crystal, space group, functional, work function φ [eV]
Ta2Te3S (0001) surface, P-3m1, r2SCAN+rVV10, 5.05